Computed values

## amorphous InZnO_x (In/Zn = 2/1), O atom (bonded to 2 In and 2 Zn; 3.17 Å from the defect) at an O vacancy (charge +2; the missing O was bonded to 1 In and 3 Zn; nearest metals Zn at 2.0 Å, Zn at 2.0 Å, Zn at 2.3 Å, In at 2.7 Å and In at 3.3 Å)
r2SCAN results
remark: not checked against measurements; a learned potential made the glass; without the cell's charged background, about 0.2 eV higher per unit of positive charge; with the core hole its sign may differ
initial-state O 1s core-level shift (CLS) from the mean O binding energy in the defect-free film: 0.01 eV
O 1s binding energy shift without final-state effects, relative to the same atom in the absence of the defect: 0.23 eV